## amorphous In-Ga-O with In:Ga = 1:1, In atom (neighbours O at 2.07, 2.12, 2.16, 2.33 and 2.40 Å; H at 1.81 Å; nearest metal Ga at 3.01 Å; 1.81 Å from the defect) at an O vacancy holding one H (charge -1; as H on metal; the missing O was bonded to 2 In and 1 Ga; nearest metals Ga at 1.5 Å, In at 1.8 Å, In at 2.3 Å, Ga at 3.0 Å and Ga at 3.3 Å)
LAK ΔSCF on r2SCAN geometries results
remark: not checked against measurements; a learned potential made the glass; it may ionize in a larger cell; metals trap two of the electrons, and in HSE06 such forms are almost never as stable as charge +1; without the cell's charged background, about 0.2 eV higher per unit of positive charge
In 3d core-level binding energy shift relative to the In average in the defect-free film: -0.62 eV